DFT results

a Ge dangling bond (backed by two Ge and one O) near the interface of Al2O3 on Ge(001), 0.3 Å into the Ge from interface 2, the lower (001) face of Ge against Al2O3, total charge +1, reaction: among the atoms of Ge-H + H in a bond of the channel, a step that breaks Ge-H, Ge-H, Ge-H and O-Al and forms Ge-H, Ge-Ge and O-H
functional: HISS
remark: one path at one site in one model; a more direct path may be much lower; not checked against measurements
transition-state energy relative to the isolated neutral dangling bond, gas-phase H2 and a hole at the Ge valence-band maximum: 0.87 eV